Calculated properties

P-4m2 InAlP2 doped with 1.4×10²¹ cm⁻³ Si (12.5% of the Al sites), ordered alloy supercell, periodic charge-neutral doping, pristine r2SCAN lattice constants, SOC not included; DFT (r2SCAN) (remark: not checked against measurements); zone-folding-corrected Fermi velocity ratio v_F(doped)/v_F(undoped band): 0.95; spectral weight retained by the unfolded band at E_F: 89 %; relative Si weight in the band's Fermi-surface states: 7.8 %; fraction of the band on the replaced host atom prior to doping, at the Fermi surface: 2.5 %
a-InGaZnO4 (cooling rate 270 K/ps), O atom (bonded to 2 In and 1 Ga; 2.35 Å from the defect) at interstitial H (charge +1; as a hydroxyl; nearest metals Ga at 2.4 Å, Zn at 2.5 Å, Ga at 3.2 Å, Ga at 3.3 Å and In at 3.4 Å); DFT (r2SCAN) (remark: not checked against measurements; a learned potential made the glass; without the cell's charged background, about 0.2 eV higher per unit of positive charge; with the core hole its sign may differ); O 1s XPS binding energy shift (initial-state approximation) referenced to the mean of all O sites in the defect-free film: 0.02 eV; O 1s binding energy shift in the initial-state approximation, relative to the same atom without the defect: 0.12 eV
polar o-HfO2 with 6.25% of the cations replaced by Lu and 1.56% of the O sites left vacant as compensation, -2% biaxial strain relative to the polar phase's (001) plane, lowest-energy orientation for this phase, one Hf30Lu2O63 SQS cell; r²SCAN+rVV10; ECN(Lu): 6.3; average length of bonds to Lu: 2.213 angstrom; ECN(Hf): 6.7; average length of bonds to Hf: 2.127 angstrom; ECN(O): 3.4; average length of bonds to O: 2.129 angstrom
C on O's site with added H near the interface of amorphous Al2O3 on β-Ga2O3(-201), 0.8 Å inside β-phase Ga2O3 from interface #1; DFT (r2SCAN) (remark: one site in one model; includes a wider rearrangement of the stack; the passivant doesn't stay bonded at the defect; an unsure charge correction; not checked against measurements); binding energy (positive if bound) relative to interstitial H 4.3 Å into the β-Ga2O3 (Fermi level at mid-gap of β-Ga2O3): -0.16 eV
one chromium atom adsorbed on a 1T-phase ZrS2 monolayer; r²SCAN+rVV10 (remark: this method missed its lab check on metal adatoms; may depend on the cell and k-mesh); adatom adsorption energy E_ads (gas-phase atom as zero, negative if bound): -2.808 eV
the reaction Ru(tmm)(CO)3* → Ru(CO)3* + tmm* on Ru(10-15) precovered with 2.4 tmm per nm², 1.69 nm² cell, tmm: trimethylenemethane; rev-vdW-DF2 (remark: this method missed its lab check on clean surfaces' barriers; the barrier may be far too high, as the path may not begin at the reactant's lowest pose; the clean surface's value is doubtful); difference in gas-referenced transition-state energy between the covered and clean surfaces (covered − clean): 1.89 eV
bixbyite In2O3, complex of Zn at the In position and Si at the In position, charge 0, C1 symmetry, local vibrational mode: the highest of 4 found about its light atoms, mainly a stretch of O-Si; RPBE at r²SCAN's lattice (remark: its lab check passed, but had no case like this; the structure may be metastable in r2SCAN); vibrational frequency in the harmonic approximation: 776 cm-1
bare (0001)-oriented slab of hexagonal La2O3, C atom (bonded to 3 H and Si; one of 2 alike) of intact adsorbed SiMe2(NMe2)2, areal coverage of 0.83 per square nanometer; HSE06 ΔSCF on r²SCAN+rVV10 geometries (remark: not checked against measurements; a little less sure, as it converged slowly); C 1s CLS (ref.: C bonded to 3 H and 1 Si in BDMADMS gas): -1.40 eV
reaction Pt(CH3)3(Cp)* → Pt(CH2)(CH3)2(Cp)* + H* on Si-terminated PtSi(011) (axes b < a < c) precovered with 5.7 Cl per nm², periodic surface cell of 1.58 square nanometres; RPBE//rev-vdW-DF2 (remark: the surface itself rearranges; the layer rearranges into a higher form than its reference, and a lower one may exist; it binds differently on the clean surface); difference in gas-referenced transition-state energy between the covered and clean surfaces (covered − clean): 2.71 eV
amorphous SiO2 with 4.1 F/nm², etch step (*O)2SiF2 + F(g) → (*O)SiF3 + *O• (F• breaking the Si-O back bond, from the Si side), 1.45 nm² cell, Si site starting with 1.56 and 1.58 Å bonds to F and 1.60 and 1.61 Å bonds to O; HSE06-D3(BJ)//r²SCAN+rVV10 with a ωB97M-V cluster correction (remark: r2SCAN+rVV10 missed its lab check on barriers; one patch of a glass that a learned potential made; one site of one small amorphous model; semilocal DFT tends to lower or remove radicals' barriers; the surface is metastable, as it has a lower form); energy barrier from the adsorbed state: 0.22 eV; E_TS relative to the separated reactants: 0.11 eV; E_a,rev: 0.46 eV; overall activation barrier (maximum energy increase from any state to a subsequent one): 0.22 eV
Zr-doped Σ7 (321)[-111] symmetric tilt grain boundary in fcc Cu, segregation site: most compressed Cu, boundary area per solute atom = 0.96 nm²; DFT (r2SCAN) (remark: this method missed its lab check); solute binding energy relative to a substitutional site in bulk Cu, negative if bound: 0.27 eV
Si_C near the 4H-SiC(0001)/Al2O3 interface, Al2O3/4H-SiC(000-1) (C face) interface 2, site in the 4H-SiC 3.2 Å from the interface, 4 Si neighbours; hybrid DFT (HSE06) (remark: one site in one model; one charge is only metastable; this method missed its lab check); vertical charge transition level (charge +2 to +1) above the valence-band maximum of 4H-SiC: 0.10 eV; relaxation energy after the vertical transition from charge +2 to +1: 0.28 eV; vertical charge transition level (charge +1 to +2) above the valence-band maximum of 4H-SiC: -0.31 eV; relaxation energy after the vertical transition from charge +1 to +2: 0.13 eV; mass-weighted structural difference between the equilibrium geometries in charge states +2 and +1: 0.8 amu^½ Å
silver in place of an nickel atom in amorphous Ni50Ta50, average over sites; RPBE on r²SCAN geometries (remark: the same calculation in r2SCAN missed its lab check; a learned potential made the glass; only 2 sites gave a value; sites were chosen for an easy hop of the host's atom); activation energy offset from nickel self-diffusion by vacancy hopping (migration energy difference minus vacancy binding energy): -0.32 eV
zincite (ZnO), complex of an interstitial H atom and Sn at the Zn position, spin state with total moment 1 μB for defect charge +2 and 0 μB for defect charge +1; DD-r²SCAN + one-dimensional multiphonon theory with HSE06 coupling (remark: one charge is never the lowest (negative U); the pair isn't bound at some charges; from an extrapolated curve; such values missed their lab check badly, and real capture can be far faster); σ_n (direct multiphonon, 300 K, q = +2): 2.4e-16 cm²
zircon-type HfSiO4, complex of a Si-on-Hf antisite and a Si-on-Hf antisite, charge +3, spin 3/2, about C1 symmetry, nucleus: Hf with 8 O at 2.04 to 2.33 Å, 4.05 Å from the atom with the most spin; DD-PBE0 on HSE06 geometries; ∫(ρ↑ − ρ↓) dV over the atom's Voronoi cell: -0.019 electrons
a-In-Ga-O (cation ratio In:Ga = 1:1), O atom (bonded to 2 In and 1 Ga; 3.82 Å from the defect) at interstitial H (charge -1; as a hydroxyl; nearest metals Ga at 2.4 Å, Ga at 2.6 Å, Ga at 2.6 Å, In at 2.7 Å and In at 3.4 Å); LAK on r²SCAN geometries (remark: such values missed their lab check; a learned potential made the glass; metals trap two of the electrons, and in HSE06 such forms are almost never as stable as charge +1); nuclear quadrupole coupling constant C_Q of ¹⁷O: 3.60 MHz
pristine Ir(111), band of the C-H stretch of CH2 bonded to C and Ir (mixed with the antisymmetric C-H stretch of CH3 bonded to C; the higher in wavenumber of 2 such; one mode per cell) at the reacting site after the step ZnEt* → Zn* + Et* (earlier: ZnEt2 dissociates at its bond to Et), slab model with a cell area of 1.0 nm²; r²SCAN+rVV10 (remark: noisy force constants; the product may have lower forms); Cartesian force constant of the bonded pair projected onto the bond axis: 28.9 eV/Å²; assigned motion's contribution to the vibrational band: 59 %
non-crystalline In–Ga–Zn oxide with [In]:[Ga]:[Zn] = 5:1:6, O atom (neighbours Zn at 1.96 Å (which has 5 O), In at 2.09 Å (5 O), In at 2.14 Å (5 O), In at 2.40 Å (6 O)), no defects, quench no. 7, restructured to lower energy, spectral broadening 1 eV, energy calibration based on the experimental peak position of ZnO; r²SCAN with a full core hole (remark: not checked against measurements; a learned potential made the glass); O K-edge absorption intensity at the top of peak 1 of 5 (as a cross section): 0.78 Mb; O K-edge XAS peak cross-section (peak 2 of 5): 0.76 Mb; σ_peak (O K-edge XAS, peak 3 of 5): 0.63 Mb; σ_peak (O K-edge, peak 4 of 5): 0.45 Mb; σ_peak (O K-edge, peak 5 of 5): 0.36 Mb
hydroxylated α-Al2O3(0001), with 15.3 bridging OH per nm², Sb atom (in Cl2Sb; bonded to 2 Cl, and to O of the surface) of the adsorbed product of the step O-H* + SbCl3 → O-SbCl2* + HCl, coverage 0.73 per nm²; r²SCAN+rVV10 (remark: the product may have lower forms); shortest Sb–Cl bond length: 2.46 angstrom; longest Sb–Cl bond length: 2.47 angstrom; adsorbate–surface Sb–O bond length: 1.95 angstrom; height z (z = 0 at the top heavy atom of the adsorbate-free surface): 1.8 angstrom
vapor-phase silylation Pt(CH3)2(1,5-cod) + Si2Cl6 → Pt(SiCl3)(CH3)(1,5-cod) + SiCl3CH3, cod: 1,5-cyclooctadiene; PBE0-D3(BJ)//ωB97X-D3(BJ) (remark: not checked against measurements; part of the path wasn't followed, so the barrier may be higher); 298 K enthalpy of the transition structure for elementary step 1 of 2 on the singlet PES relative to infinitely separated reactants: 117.1 kJ mol⁻¹
reaction H2* + Cl* → HCl* + H* on Al-terminated Al3Ti(110) precovered with 11.4 Cl per nm², periodic surface cell of 1.4 square nanometres; optB88-vdW//rev-vdW-DF2 (remark: the same calculation in rev-vdW-DF2 missed its lab check on clean surfaces' barriers; the surface itself rearranges; the layer rearranges into a lower form than its reference; an adsorbed state may be short-lived; the layer has a lower arrangement that the search missed; the barrier may be far too high, as the path may not begin at the reactant's lowest pose; the layer rearranges into a higher form than its reference, and a lower one may exist; may include a further rebuilding of the surface; a lower path, on which other bonds change too, may exist; a lower path may have been missed); reverse activation barrier from the separately adsorbed products: 2.63 eV
perovskite BaTiO3 with 1 Y for Ti and 1 interstitial H in 8 formula units, lowest arrangement found, stress-free, space group P1, pseudocubic axes a ≤ b ≤ c; DFT (LDA) (remark: the same calculation in PBEsol on the r2SCAN+rVV10 structure missed its lab check); a-axis high-frequency permittivity ε_∞: 5.64; ε_∞ along b: 5.47; ε_∞ along c: 5.36
rock-salt MgO, Au at the Mg position, spin state with total moment 1 μB for defect charge 0 and 0 μB for defect charge -1; hybrid DFT (HSE06) (remark: such values missed their lab check); photoluminescence linewidth at 0 K for recombination of a conduction-band electron with the defect in charge state 0: 0.73 eV; PL FWHM (0 K, hole capture, initial charge -1): 0.67 eV
In 5-mer on Si(111) with a complete CH3 termination of one CH3 on every top Si atom, lowest-lying isomer found, unreacted with the support; rev-vdW-DF2 (remark: the same calculation in r2SCAN+rVV10 missed its lab check); average adatom–adatom binding energy per atom of the cluster, isolated-adatom reference (positive = attractive): 1.20 eV; dissociation energy for loss of one atom as an isolated adatom: 1.61 eV; cluster binding energy per atom with respect to atoms in vacuum (> 0 if bound): 1.45 eV; binding energy relative to separate adsorbed clusters of 3 and 2 atoms (positive if bound): 2.21 eV